r2SCAN+rVV10 predicts that rhombohedral Hf₃Zr₃PtNi (R3) has a volume of 19.3 Å3/atom.

r²SCAN gives Ni12AlP3 (P4/mmm) (at 3 GPa) a volume of 10.3 Å3/atom.

HSE06 predicts that orthorhombic MoOs₃ (Pmmn) (-0.75% biaxial strain in the (100) plane) has a volume of 14.0 Å3/atom.

r²SCAN gives orthorhombic Ta₄Co₃Ni (Amm2) a volume of 14.0 Å3/atom.